Calculated properties

r2SCAN+U predicts that K2CuCr2O8·2H2O (P-1) has an average Bader charge of K of 0.88 e, an average Bader charge of Cu of 1.35 e, an average Bader charge of Cr of 2.19 e, an average Bader charge of O of -1.01 e and an average Bader charge of H of 0.64 e.
DFT (r2SCAN) gives Sc2ZrNi3Al3 (Amm2) an average Bader charge of Sc of 1.53 e, an average Bader charge of Zr of 1.45 e, an average Bader charge of Ni of -2.36 e and an average Bader charge of Al of 0.86 e.
DFT (r2SCAN) gives La3CrWO6S3 (P6_3/m) an average Bader charge of La of 2.15 e, an average Bader charge of Cr of 1.36 e, an average Bader charge of W of 3.06 e, an average Bader charge of O of -1.24 e and an average Bader charge of S of -1.14 e.
DFT (r2SCAN) predicts that Cu2ZrTeSeS (C2/m) has an average Bader charge of Cu of 0.26 e, an average Bader charge of Zr of 1.94 e, an average Bader charge of Te of -0.45 e, an average Bader charge of Se of -0.97 e and an average Bader charge of S of -1.04 e.